Calculated properties

rhombohedral CdZnSeS [R3m] / AMSET without the carriers' screening of phonons (r²SCAN's bands fitted to HSE06's, with spin-orbit coupling) / μ$_{e}$ (AMSET, 900 K) 60 cm²/Vs / (S²σ)_max (n-type, T = 900 K, AMSET) 4.4 μW/(cm K²) / AMSET thermopower at n = 10¹⁹ cm⁻³ and T = 900 K -215 μV/K / zT_max (n-type, 900 K, assumed κ$_{lat}$) 0.31 / second-best-axis μ$_{n}$ at 900 K computed with AMSET 61 cm²/Vs / polar optical phonon scattering rate of electrons in the pure crystal at 900 K 152.1 per ps
tetragonal Ba$_{3}$Hf$_{2}$O$_{7}$ [I4/mmm] / AMSET without the carriers' screening of phonons (r²SCAN's bands fitted to HSE06's, with spin-orbit coupling) / μ$_{e}$ (AMSET, 900 K) 3 cm²/Vs / (S²σ)_max (n-type, T = 900 K, AMSET) 6.3 μW/(cm K²) / AMSET thermopower at n = 10¹⁹ cm⁻³ and T = 900 K -476 μV/K / zT_max (n-type, 900 K, assumed κ$_{lat}$) 0.39 / second-best-axis μ$_{n}$ at 900 K computed with AMSET 4 cm²/Vs / polar optical phonon scattering rate of electrons in the pure crystal at 900 K 703.0 per ps
orthorhombic Ca$_{3}$CdO$_{4}$ [Cmmm] / AMSET without the carriers' screening of phonons (r²SCAN's bands fitted to HSE06's, with spin-orbit coupling) / μ$_{e}$ (AMSET, 900 K) 10 cm²/Vs / (S²σ)_max (n-type, T = 900 K, AMSET) 2.1 μW/(cm K²) / AMSET thermopower at n = 10¹⁹ cm⁻³ and T = 900 K -288 μV/K / zT_max (n-type, 900 K, assumed κ$_{lat}$) 0.16 / second-best-axis μ$_{n}$ at 900 K computed with AMSET 10 cm²/Vs / polar optical phonon scattering rate of electrons in the pure crystal at 900 K 421.7 per ps
monoclinic LaYO$_{2}$(O$_{2}$) [Cm] / AMSET without the carriers' screening of phonons (r²SCAN's bands fitted to HSE06's, with spin-orbit coupling) / μ$_{e}$ (AMSET, 900 K) 1 cm²/Vs / (S²σ)_max (n-type, T = 900 K, AMSET) 3.3 μW/(cm K²) / AMSET thermopower at n = 10¹⁹ cm⁻³ and T = 900 K -501 μV/K / zT_max (n-type, 900 K, assumed κ$_{lat}$) 0.25 / second-best-axis μ$_{n}$ at 900 K computed with AMSET 2 cm²/Vs / polar optical phonon scattering rate of electrons in the pure crystal at 900 K 832.0 per ps
Cu2Al2TeSe3 [C2] / AMSET without the carriers' screening of phonons (r²SCAN's bands fitted to HSE06's, with spin-orbit coupling) / μ$_{e}$ (AMSET, 900 K) 112 cm²/Vs / (S²σ)_max (n-type, T = 900 K, AMSET) 8.5 μW/(cm K²) / AMSET thermopower at n = 10¹⁹ cm⁻³ and T = 900 K -235 μV/K / zT_max (n-type, 900 K, assumed κ$_{lat}$) 0.54 / second-best-axis μ$_{n}$ at 900 K computed with AMSET 113 cm²/Vs / polar optical phonon scattering rate of electrons in the pure crystal at 900 K 66.7 per ps
trigonal MgZnTeSe [P3m1], temperature: 900, bands: hse06, carriers: electrons, doping: 19 / AMSET without the carriers' screening of phonons (r²SCAN's bands fitted to HSE06's, with spin-orbit coupling) / μ$_{e}$ (AMSET, 900 K) 62 cm²/Vs / second-best-axis μ$_{n}$ at 900 K computed with AMSET 57 cm²/Vs / relative contribution of polar optical phonons to electron scattering in the pure crystal at 900 K 95 % / polar optical phonon scattering rate of electrons in the pure crystal at 900 K 134.3 per ps / μ$_{n}$ from AMSET at 900 K and 10¹⁹ electrons/cm³ 51 cm²/Vs / σ (AMSET, n$_{e}$ = 10¹⁹ cm⁻³, T = 900 K) 82 S/cm
monoclinic ZnTeO$_{4}$ [P2/c] / AMSET without the carriers' screening of phonons (r²SCAN's bands fitted to HSE06's, with spin-orbit coupling) / μ$_{e}$ (AMSET, 900 K) 15 cm²/Vs / (S²σ)_max (n-type, T = 900 K, AMSET) 2.5 μW/(cm K²) / AMSET thermopower at n = 10¹⁹ cm⁻³ and T = 900 K -272 μV/K / zT_max (n-type, 900 K, assumed κ$_{lat}$) 0.19 / second-best-axis μ$_{n}$ at 900 K computed with AMSET 15 cm²/Vs / polar optical phonon scattering rate of electrons in the pure crystal at 900 K 371.7 per ps
LaCoN3 [C2/m] / AMSET without the carriers' screening of phonons (r²SCAN's bands fitted to HSE06's, with spin-orbit coupling) / μ$_{e}$ (AMSET, 900 K) 4 cm²/Vs / (S²σ)_max (n-type, T = 900 K, AMSET) 11.4 μW/(cm K²) / AMSET thermopower at n = 10¹⁹ cm⁻³ and T = 900 K -541 μV/K / zT_max (n-type, 900 K, assumed κ$_{lat}$) 0.78 / second-best-axis μ$_{n}$ at 900 K computed with AMSET 4 cm²/Vs / polar optical phonon scattering rate of electrons in the pure crystal at 900 K 321.1 per ps